First-principles data

Compound	Functional	Remark	Result
single Ru atom adsorbed on a pseudomorphic Pt single layer on Ru(0001)	PBEsol	not checked against measurements; the added element's arrangement is assumed	hopping diffusion barrier in the easiest direction 0.154 eV
a single Ru adatom on Ta(110) with Ti in a quarter of its top layer	RPBE	not checked against measurements; the added element's arrangement is assumed	hopping diffusion barrier in the easiest direction 0.688 eV
lone Cu adatom on Cu(110) strained biaxially by +1.5%	PBEsol	not checked against measurements	hopping diffusion barrier in the easiest direction 0.305 eV; hopping diffusion barrier in the second easiest direction 1.326 eV; barrier for exchange with a surface atom 0.410 eV
a single Ti adatom on Co(0001)	RPBE	the same calculation in r2SCAN+rVV10 missed its lab check on barriers	hopping diffusion barrier in the easiest direction 0.182 eV
a single Cu adatom on Mo(110) with Co in a quarter of its top layer	RPBE	not checked against measurements; the added element's arrangement is assumed	hopping diffusion barrier in the easiest direction 0.364 eV; barrier for exchange with a surface atom 1.257 eV
isolated Mo adatom on W(110) under 3% biaxial compressive strain	r2SCAN+rVV10	not checked against measurements	hopping diffusion barrier in the easiest direction 0.791 eV
Mo adatom on Rh(111)	PBEsol	the same calculation in r2SCAN+rVV10 missed its lab check on barriers	hopping diffusion barrier in the easiest direction 0.448 eV
lone Ir adatom on Ir(111) strained biaxially by +1.5%	r2SCAN+rVV10	not checked against measurements	hopping diffusion barrier in the easiest direction 0.474 eV
Rh/graphene (single adatom)	rev-vdW-DF2	the same calculation in r2SCAN+rVV10 missed its lab check on barriers	hopping diffusion barrier in the easiest direction 0.226 eV